{"compound": "W(110) + (2×1)-O(3-fold hollow) at θ = 1/2", "system": "reaction HfCl4 → HfCl3* + Cl* at a full inhibitor layer of (dimethylamino)trimethylsilane (bound by SiMe3(NMe2) → SiC3H9* + C2H6N*; 1.2 per nm²), less one molecule per cell,, 1.70 nm² cell, gas at 10 Pa", "method": "transition-state theory on rev-vdW-DF2//r2SCAN+rVV10", "remark": "not checked against measurements; the product can fall back, so it assumes a further step that takes 1 s; with estimated vibrations", "log10 of the net rate per site in s⁻¹, ignoring competing reactions (150 °C)": 0.0, "log10 of the net rate per site in s⁻¹, ignoring competing reactions (250 °C)": 0.0, "log10 of the net rate per site in s⁻¹, ignoring competing reactions (350 °C)": -0.1}
{"compound": "amorphous HfO₂ with 6.7 OH/nm²", "system": "reaction O-H* + ZrCp(NMe2)3 → O-Zr(C5H5)(NMe2)2* + HNMe2 (ZrCp(NMe2)3 = (cyclopentadienyl)tris(dimethylamido)zirconium) at a full inhibitor layer of (dimethylamino)trimethylsilane (bound by SiMe3(NMe2) + H* → SiC3H9* + C2H7N; 2.5 per nm²), less one molecule per cell,, 1.19 nm² cell, gas at 10 Pa", "method": "transition-state theory on rev-vdW-DF2//r2SCAN+rVV10", "remark": "not checked against measurements; a higher saddle may lie on the way; an unconfirmed saddle; one patch of a glass that a learned potential made; the separated products may be too high; with estimated vibrations", "log10 of the net rate per site in s⁻¹, ignoring competing reactions (150 °C)": -4.8, "log10 of the net rate per site in s⁻¹, ignoring competing reactions (250 °C)": -5.0, "log10 of the net rate per site in s⁻¹, ignoring competing reactions (350 °C)": -5.2}
{"compound": "pristine Mo(110)", "system": "reaction MoO2Cl2 → MoOCl2* + O* at a full inhibitor layer of pinacolborane (bound by HBpin → BC6H12O2* + ½ H2; 2.6 per nm²), 1.54 nm² cell, gas at 10 Pa", "method": "transition-state theory on rev-vdW-DF2//r2SCAN+rVV10", "remark": "not checked against measurements; from a constrained structure, not a true saddle; its electronic state is in doubt; other bonds change too; the adsorbed precursor is ionized, so this holds only at about one per cell; the top may be a constrained point on the way into the layer; with estimated vibrations", "log10 of the net rate per site in s⁻¹, ignoring competing reactions (250 °C)": -10.3, "log10 of the net rate per site in s⁻¹, ignoring competing reactions (400 °C)": -8.2, "log10 of the net rate per site in s⁻¹, ignoring competing reactions (550 °C)": -6.8}
{"compound": "wurtzite-structure (B4) CoO(0001) with 5.7 bridging OH per nm², standing in for the native oxide of cobalt", "system": "reaction O-[C6H11]* + MoCl5 → O-MoCl4* + [C6H11]Cl* at a full inhibitor layer of 3-hexyne (bound by hexyne + H* → C6H11*; 2.8 per nm²), 1.40 nm² cell, gas at 10 Pa", "method": "transition-state theory on HSE06-D3(BJ)//r2SCAN+rVV10", "remark": "not checked against measurements; a higher saddle may lie on the way; a product has no bond to the surface, and might desorb; a surface atom is drawn up, over an unknown barrier; an unconfirmed saddle; its electronic state is in doubt; other bonds change too; the adsorbed precursor is ionized, so this holds only at about one per cell; with estimated vibrations", "log10 of the net rate per site in s⁻¹, ignoring competing reactions (250 °C)": -17.6, "log10 of the net rate per site in s⁻¹, ignoring competing reactions (400 °C)": -13.8, "log10 of the net rate per site in s⁻¹, ignoring competing reactions (550 °C)": -11.4}
{"compound": "native oxide of molybdenum, modeled as amorphous MoO₃ with 4.1 OH per nm²", "system": "reaction Ru(tmm)(CO)3 → Ru(tmm)(CO)2* + CO (Ru(tmm)(CO)3 = tricarbonyl(trimethylenemethane)ruthenium) at a full inhibitor layer of butylphosphonic acid (bound by BuPO3H2 + OH* → PC4H10O3* + H2O; 3.4 per nm²), 1.46 nm² cell, gas at 10 Pa", "method": "transition-state theory on HSE06-D3(BJ)//r2SCAN+rVV10", "remark": "not checked against measurements; a structure isn't fully relaxed; from a constrained structure, not a true saddle; one patch of a glass that a learned potential made; with estimated vibrations", "log10 of the net rate per site in s⁻¹, ignoring competing reactions (150 °C)": -24.1, "log10 of the net rate per site in s⁻¹, ignoring competing reactions (250 °C)": -19.4, "log10 of the net rate per site in s⁻¹, ignoring competing reactions (350 °C)": -16.2}
{"compound": "pristine Pt(111)", "system": "reaction [C2H3O2]* + MoO2Cl2 → Cl* + [C2H3O2]MoO2Cl* at a full inhibitor layer of acetic acid (bound by AcOH → C2H3O2* + ½ H2; 7.2 per nm²), 1.67 nm² cell, gas at 10 Pa", "method": "transition-state theory on rev-vdW-DF2//r2SCAN+rVV10", "remark": "not checked against measurements; a product has no bond to the surface, and might desorb; the product can fall back, so it assumes a further step that takes 1 s; with estimated vibrations", "log10 of the net rate per site in s⁻¹, ignoring competing reactions (250 °C)": -12.9, "log10 of the net rate per site in s⁻¹, ignoring competing reactions (400 °C)": -10.6, "log10 of the net rate per site in s⁻¹, ignoring competing reactions (550 °C)": -10.8}
{"compound": "GaN(0001) with 3/4 ML OH and 1/4 ML H₂O on the top-layer Ga atoms", "system": "reaction O-H* + RuO4 → O-RuO3(OH)*, 1.05 nm² cell, gas at 10 Pa", "method": "transition-state theory on rev-vdW-DF2//r2SCAN+rVV10", "remark": "this method missed its lab check on sticking probabilities; a higher saddle may lie on the way; a lower path may exist; other bonds change too; the polar slab has an unscreened field; the product can fall back, so it assumes a further step that takes 1 s; the slab has a lower form", "log10 of the net rate per site in s⁻¹, ignoring competing reactions (150 °C)": -19.0, "log10 of the net rate per site in s⁻¹, ignoring competing reactions (250 °C)": -17.9, "log10 of the net rate per site in s⁻¹, ignoring competing reactions (350 °C)": -17.1, "log10 of the net rate per site in s⁻¹, ignoring competing reactions (450 °C)": -16.5}
{"compound": "Si(100)-(2×1), with one OH and one H on each dimer, and every OH on the same side of the row", "system": "reaction O-H* + Hf(NEtMe)4 → O-Hf(NEtMe)3* + HNEtMe (Hf(NEtMe)4 = tetrakis(ethylmethylamido)hafnium), 1.18 nm² cell, gas at 10 Pa", "method": "transition-state theory on rev-vdW-DF2//r2SCAN+rVV10", "remark": "this method missed its lab check on sticking probabilities; an upper limit; crowded by its periodic images; no saddle was found", "log10 of the net rate per site in s⁻¹, ignoring competing reactions (150 °C)": 4.1, "log10 of the net rate per site in s⁻¹, ignoring competing reactions (250 °C)": 4.1, "log10 of the net rate per site in s⁻¹, ignoring competing reactions (350 °C)": 4.0, "log10 of the net rate per site in s⁻¹, ignoring competing reactions (450 °C)": 4.0}
{"compound": "OH-terminated hexagonal La₂O₃(0001) at a coverage of 10.0 OH nm⁻²", "system": "reaction O-H* + Ru(EtCp)2 → O-Ru(EtCp)* + EtCpH (Ru(EtCp)2 = bis(ethylcyclopentadienyl)ruthenium) at a full inhibitor layer of aniline (bound by aniline + OH* → C6H6N* + H2O; 3.3 per nm²), less one molecule per cell,, 1.20 nm² cell, gas at 10 Pa", "method": "transition-state theory on optB88-vdW//r2SCAN+rVV10", "remark": "not checked against measurements; other bonds change too; the slab has a lower form; the surface has many forms, and lower ones may exist; with estimated vibrations", "log10 of the net rate per site in s⁻¹, ignoring competing reactions (150 °C)": -18.4, "log10 of the net rate per site in s⁻¹, ignoring competing reactions (250 °C)": -15.2, "log10 of the net rate per site in s⁻¹, ignoring competing reactions (350 °C)": -13.0}
{"compound": "methylated a-SiO₂ representing SiOCH, with surface densities of 2.8 nm⁻² for Si-CH₃ and 1.4 nm⁻² for OH", "system": "reaction OH* + Si(nBu)(OH)3 → C4H11O3Si* + H2O (Si(nBu)(OH)3 = butyltrihydroxysilane), 1.45 nm² cell, gas at 10 Pa", "method": "transition-state theory on rev-vdW-DF2//r2SCAN+rVV10", "remark": "this method missed its lab check on sticking probabilities; one patch of a glass that a learned potential made; the slab may have a lower form", "log10 of the net rate per site in s⁻¹, ignoring competing reactions (150 °C)": -8.8, "log10 of the net rate per site in s⁻¹, ignoring competing reactions (250 °C)": -7.8, "log10 of the net rate per site in s⁻¹, ignoring competing reactions (350 °C)": -7.1, "log10 of the net rate per site in s⁻¹, ignoring competing reactions (450 °C)": -6.6}
{"compound": "clean TiN (100) facet", "system": "reaction Si2Cl6 → Si(SiCl3)Cl2* + Cl* at a full inhibitor layer of aniline (bound by aniline → C6H6N* + ½ H2; 4.5 per nm²), 1.78 nm² cell, gas at 10 Pa", "method": "transition-state theory on rev-vdW-DF2//r2SCAN+rVV10", "remark": "not checked against measurements; from a constrained structure, not a true saddle; its electronic state is in doubt; the product can fall back, so it assumes a further step that takes 1 s; the top may be a constrained point on the way into the layer; with estimated vibrations", "log10 of the net rate per site in s⁻¹, ignoring competing reactions (250 °C)": -25.3, "log10 of the net rate per site in s⁻¹, ignoring competing reactions (400 °C)": -22.8, "log10 of the net rate per site in s⁻¹, ignoring competing reactions (550 °C)": -21.1}
{"compound": "pristine Cu(111)", "system": "reaction [C3H4F3S]* + HfCl4 → Cl* + [C3H4F3S]HfCl3 at a full inhibitor layer of CF3C2H4SH (bound by CF3C2H4SH → C3H4SF3* + ½ H2; 6.1 per nm²), less one molecule per cell,, 1.48 nm² cell, gas at 10 Pa", "method": "transition-state theory on optB88-vdW//r2SCAN+rVV10", "remark": "not checked against measurements; from a constrained structure, not a true saddle; the reference layer relaxed to a lower form; the separated products may be too high; with estimated vibrations", "log10 of the net rate per site in s⁻¹, ignoring competing reactions (150 °C)": -20.5, "log10 of the net rate per site in s⁻¹, ignoring competing reactions (250 °C)": -16.6, "log10 of the net rate per site in s⁻¹, ignoring competing reactions (350 °C)": -13.9}
{"compound": "pristine Ru(0001)", "system": "reaction Si(OH)(OtBu)3 → C12H27O4Si* + H* (by O-H scission; Si(OH)(OtBu)3 = tris(tert-butoxy)(hydroxy)silane) at a full inhibitor layer of butanethiol (bound by BuSH → C4H9S* + ½ H2; 5.7 per nm²), 1.57 nm² cell, gas at 10 Pa", "method": "transition-state theory on r2SCAN+rVV10", "remark": "not checked against measurements; a surface atom is drawn up, over an unknown barrier; from a constrained structure, not a true saddle; the final products' energy is unknown; with estimated vibrations", "log10 of the net rate per site in s⁻¹, ignoring competing reactions (150 °C)": -81.9, "log10 of the net rate per site in s⁻¹, ignoring competing reactions (250 °C)": -66.7, "log10 of the net rate per site in s⁻¹, ignoring competing reactions (350 °C)": -56.3}
{"compound": "a-Si₃N₄ slab terminated by NH₂ (4.3 nm⁻²) and NH (4.3 nm⁻²)", "system": "reaction N-H* + Hf(NMe2)4 → N-Hf(NMe2)3* + HNMe2 (Hf(NMe2)4 = tetrakis(dimethylamido)hafnium) at a full inhibitor layer of 1,2-ethanedithiol (bound by ethanedithiol + NH2* → C2H5S2* + NH3; 3.4 per nm²), 1.16 nm² cell, gas at 10 Pa", "method": "transition-state theory on ωB97M-V//r2SCAN+rVV10", "remark": "not checked against measurements; an unconfirmed saddle; its edge-sharing tetrahedra may be unusually reactive; one patch of a glass that a learned potential made; the reference layer relaxed to a lower form; the separated products may be too high; the slab has a lower form; with estimated vibrations", "log10 of the net rate per site in s⁻¹, ignoring competing reactions (150 °C)": -20.1, "log10 of the net rate per site in s⁻¹, ignoring competing reactions (250 °C)": -17.5, "log10 of the net rate per site in s⁻¹, ignoring competing reactions (350 °C)": -15.8}
{"compound": "clean TiC (100) facet", "system": "reaction Ru(EtCp)2 → C14H17Ru* + H* (by C-H scission; Ru(EtCp)2 = bis(ethylcyclopentadienyl)ruthenium) at a full inhibitor layer of butanethiol (bound by BuSH → C4H9S* + H*; 2.5 per nm²), 1.21 nm² cell, gas at 10 Pa", "method": "transition-state theory on rev-vdW-DF2//r2SCAN+rVV10", "remark": "not checked against measurements; an unconfirmed saddle; the product can fall back, so it assumes a further step that takes 1 s; with estimated vibrations", "log10 of the net rate per site in s⁻¹, ignoring competing reactions (150 °C)": -23.1, "log10 of the net rate per site in s⁻¹, ignoring competing reactions (250 °C)": -21.4, "log10 of the net rate per site in s⁻¹, ignoring competing reactions (350 °C)": -20.2}
{"compound": "amorphous Al₂O₃ at an OH density of 7.2 per nm² with adsorbed Ru(chd)(CO)₂*, formed by loss of CO from Ru(chd)(CO)₃", "system": "reaction Ru(chd)(CO)2* + H2 → Ru(chd)(CO)2(H2) (which leaves the surface), 1.11 nm² cell, gas at 10 Pa", "method": "transition-state theory on rev-vdW-DF2//r2SCAN+rVV10", "remark": "not checked against measurements; one patch of a glass that a learned potential made; the saddle may be that of another motion; the slab has a lower form", "log10 of the net rate per site in s⁻¹, ignoring competing reactions (150 °C)": -3.4, "log10 of the net rate per site in s⁻¹, ignoring competing reactions (250 °C)": -2.0, "log10 of the net rate per site in s⁻¹, ignoring competing reactions (350 °C)": -1.0, "log10 of the net rate per site in s⁻¹, ignoring competing reactions (450 °C)": -0.2}
{"compound": "bare Si0.5Ge0.5(100), with buckled dimers (p(2×2))", "system": "reaction Si3H8 → Si2H5* + SiH3*, 1.22 nm² cell, gas at 10 Pa", "method": "transition-state theory on rev-vdW-DF2//r2SCAN+rVV10", "remark": "this method missed its lab check on sticking probabilities; a lower path may exist; one random arrangement of the alloy; with estimated vibrations", "log10 of the net rate per site in s⁻¹, ignoring competing reactions (150 °C)": -0.6, "log10 of the net rate per site in s⁻¹, ignoring competing reactions (250 °C)": -0.8, "log10 of the net rate per site in s⁻¹, ignoring competing reactions (350 °C)": -0.8, "log10 of the net rate per site in s⁻¹, ignoring competing reactions (450 °C)": -0.9}
{"compound": "amorphous Ta2O5 with 4.7 OH per nm², carrying the product of Mo(cht)(CO)3 → Mo(cht)(CO)2* + CO", "system": "reaction Mo(cht)(CO)2* + H2 → Mo(cht)(CO)2(H2) (which leaves the surface), 1.27 nm² cell, gas at 10 Pa", "method": "transition-state theory on r2SCAN+rVV10", "remark": "not checked against measurements; one patch of a glass that a learned potential made; the slab has a lower form", "log10 of the net rate per site in s⁻¹, ignoring competing reactions (150 °C)": -9.0, "log10 of the net rate per site in s⁻¹, ignoring competing reactions (250 °C)": -5.4, "log10 of the net rate per site in s⁻¹, ignoring competing reactions (350 °C)": -3.2, "log10 of the net rate per site in s⁻¹, ignoring competing reactions (450 °C)": -1.8}
{"compound": "Cu2O(100) with 5.6 bridging OH per nm² (a model of copper's native oxide), carrying the product of O-H* + Mo(NMe2)4 → O-Mo(NMe2)3* + HNMe2", "system": "reaction Mo(NMe2)3* + H2 → MoH(NMe2)2* + HNMe2, 1.43 nm² cell, gas at 10 Pa", "method": "transition-state theory on r2SCAN+rVV10", "remark": "not checked against measurements; a structure isn't fully relaxed; its electronic state is in doubt", "log10 of the net rate per site in s⁻¹, ignoring competing reactions (150 °C)": -9.2, "log10 of the net rate per site in s⁻¹, ignoring competing reactions (250 °C)": -7.1, "log10 of the net rate per site in s⁻¹, ignoring competing reactions (350 °C)": -5.6, "log10 of the net rate per site in s⁻¹, ignoring competing reactions (450 °C)": -4.6}
{"compound": "clean NiAl (110) facet", "system": "reaction Hf(NMe2)4 → Hf(NMe2)3* + NMe2* (Hf(NMe2)4 = tetrakis(dimethylamido)hafnium) at a full inhibitor layer of butanethiol (bound by BuSH → C4H9S* + ½ H2; 6.5 per nm²), 0.92 nm² cell, gas at 10 Pa", "method": "transition-state theory on r2SCAN+rVV10", "remark": "not checked against measurements; a product has no bond to the surface, and might desorb; a surface atom is drawn up, over an unknown barrier; an inhibitor lifts off the surface, over an unknown barrier; an unconfirmed saddle; crowded by its periodic images; includes a rearrangement of the surface; the product can fall back, so it assumes a further step that takes 1 s; with estimated vibrations", "log10 of the net rate per site in s⁻¹, ignoring competing reactions (150 °C)": -37.6, "log10 of the net rate per site in s⁻¹, ignoring competing reactions (250 °C)": -34.2, "log10 of the net rate per site in s⁻¹, ignoring competing reactions (350 °C)": -31.9}
{"compound": "uncovered cubic TaN(100) in a distorted form", "system": "reaction Ru(dmbd)(CO)3 → Ru(dmbd)(CO)2* + CO* (Ru(dmbd)(CO)3 = tricarbonyl(2,3-dimethylbutadiene)ruthenium), 1.54 nm² cell, gas at 10 Pa", "method": "transition-state theory on optB88-vdW//r2SCAN+rVV10", "remark": "r2SCAN+rVV10 missed its lab check on sticking probabilities; a lower path may exist; a structure isn't fully relaxed; an unconfirmed saddle; includes a rearrangement of the surface; its electronic state is in doubt; the adsorbed molecule has a nearly broken bond; the ideal slab's distortion is peculiar to this cell; the product can fall back, so it assumes a further step that takes 1 s; with estimated vibrations", "log10 of the net rate per site in s⁻¹, ignoring competing reactions (150 °C)": -3.6, "log10 of the net rate per site in s⁻¹, ignoring competing reactions (250 °C)": -2.8, "log10 of the net rate per site in s⁻¹, ignoring competing reactions (350 °C)": -2.2, "log10 of the net rate per site in s⁻¹, ignoring competing reactions (450 °C)": -1.8}
{"compound": "amorphous TiO₂ with 4.1 OH/nm²", "system": "reaction O-H* + Ru(EtCp)(dmpd) → O-Ru(dmpd)* + EtCpH (Ru(EtCp)(dmpd) = (2,4-dimethylpentadienyl)(ethylcyclopentadienyl)ruthenium), 1.46 nm² cell, gas at 10 Pa", "method": "transition-state theory on r2SCAN+rVV10", "remark": "this method missed its lab check on sticking probabilities; one patch of a glass that a learned potential made", "log10 of the net rate per site in s⁻¹, ignoring competing reactions (250 °C)": -6.8, "log10 of the net rate per site in s⁻¹, ignoring competing reactions (350 °C)": -5.2, "log10 of the net rate per site in s⁻¹, ignoring competing reactions (450 °C)": -4.3}